Simulation summary

Crystal; Case; Theory; Remark; log₁₀ of the first-order rate constant for reaction from the adsorbed state, in s⁻¹, at 300 °C
α-cristobalite SiO2(101) with 4.9 single silanols per nm²; "reaction O-Mn(C5H5)* + H2O → O-Mn(OH)* + CpH (co-reactant's ligand exchange; following O-H* + MnCp2 → O-Mn(C5H5)* + CpH; the grafted Mn is bonded to one O and one OH of the surface), 1.63 nm² cell"; transition-state theory on RPBE//r2SCAN+rVV10; "r2SCAN+rVV10 missed its lab check on barriers; a lower path may exist; the reference surface isn't in its lowest form; the reference surface relaxed to a lower form"; 9.5